Computed values

Crystal & Functional & Result \\
\hline
[11-2] symmetric tilt boundary Σ83 (735) in face-centred cubic copper & r²SCAN & largest interstitial void radius, measured to the nearest nucleus 1.99 Å \\
asymmetric 33.6° grain boundary (-2 -13 5)/(-3 -3 2) (Σ33) in fcc Ir & r²SCAN & largest interstitial void radius (void center to nearest nucleus) 2.22 Å \\